According to HISS, W on Si's site near the interface of pseudomorphic Si0.75Ge0.25 on Si(001) (2.1 Å into the Si0.75Ge0.25 from interface 1, at a site bonded to 4 Si, Fermi level at the VBM of Si0.75Ge0.25, against bcc W and Si) (remark: one site in one model; a hybrid's energy for a metal is a doubtful reference; not checked against measurements) has a formation energy for a defect charge of 0 of 3.94 eV and a formation energy for a defect charge of -1 of 5.05 eV.
At the HISS level, an O vacancy near the interface of HfO2/SiO2 on Si(001) (model 2) (1.6 Å into the amorphous SiO2 from interface 3, the second interface of SiO2 with HfO2, at a site bonded to 1 Hf + 2 Si, Fermi level at the VBM of Si, against O2 molecules) (remark: one site in one model; not checked against measurements) shows a formation energy for a defect charge of +1 of 7.65 eV and a formation energy for a defect charge of 0 of 6.07 eV.
At the r2SCAN level, an O interstitial near the HfO2/GaN(0001) interface (4.4 Å into the amorphous HfO2 from interface 2, the N face, (000-1), of GaN against HfO2, bonded to 3 Hf + 1 O at charge 0, bonded to 4 Hf at charge -2, Fermi level at the VBM of GaN, against O2 molecules) (remark: one site in one model; not converged with the cell's size; not checked against measurements) shows a formation energy for a defect charge of -1 of 1.08 eV and a formation energy for a defect charge of -2 of 1.16 eV.
According to rev-vdW-DF2, Al(N(CH3)2)3I on Al-terminated D0_23 ZrAl3(110) (remark: this method missed its lab check) has a reaction energy of formation from solid aluminum and the gases CH4, NH3, HI and H2 of 0.80 eV.